Heusler Ru2TaGa was studied in PBE, where its G equals 120 GPa and its elastic modulus (E) equals 310 GPa.